Computed values

DFT (PBEsol) gives InTa4 (0 0 1) (space group I4/m) (t_film = 5.2 Å) (remark: doubtful) a mean density of states in a window of roughly ±0.2 eV centred on EF of 1.091 states/eV per atom. r2SCAN+D3(BJ) gives an ultrathin sheet of In2BiSbTe6 (space group Pm) (1L nanosheet) (remark: doubtful) a CBM depth below vacuum of 4.63 eV. PBEsol+DMFT gives substitutional nickel on the cobalt site (site 2 of 2) in Co2FeMn (space group I-4m2) (10% Ni-doped) a maximum long-time d-shell magnetic moment in the paramagnetic phase of 1.590 μ_B and a largest instantaneous d-shell magnetic moment of 2.544 μ_B. DFT (PBEsol) predicts that AlPdPtMg (1 1 0) (space group F-43m) (t_film = 8.7 Å) has a surface formation energy of 1.30 J/m². DFT (r2SCAN) predicts that YScN2 (space group I41/amd) has a calculated band gap of 0.46 eV. hybrid DFT (HSE06) gives brookite (titanium dioxide) a calculated band gap of 3.79 eV. In the lab, TiO2 (Pbca) shows a band gap of 3.2 eV (brookite, approximate). DFT-LDA gives an ultrathin sheet of ReMoS3Se (space group P2/m) (1L nanosheet) (remark: doubtful: it includes the strain energy of another functional's geometry) an E_form of -0.65 eV per atom. DFT (r2SCAN) predicts that a neutral gold antisite on the platinum site (site 1 of 2) in Zn10AuPt4 (space group C2/m) (45 atoms per supercell) has a mean density of states in a window of roughly ±0.4 eV centred on EF of 0.312 states/eV per atom. GAM gives Ru substituting for Bi in Bi2O2Se (space group I4/mmm) (10% Ru) a net spin magnetization integrated over the cell of 1 μ_B and a maximum spin magnetic moment on a single atom of 0.950 μ_B. WC predicts that the neutral arsenic vacancy (site 1 of 2) in ordered InAs0.75Sb0.25 (space group I-42m) (vs. pure elements, 32 atoms/cell) (remark: doubtful: it includes the strain energy of another functional's geometry) has an E_f of 2.38 eV. HISS gives InAgPt6 (space group P4/mmm) a mean density of states in a window of roughly ±0.4 eV centred on EF of 0.621 states/eV per atom. DFT (PBEsol) predicts that GaPdMg (space group I4mm) (remark: without LO-TO splitting) has a maximum zone-center phonon frequency (no LO-TO splitting) of 297 cm^-1.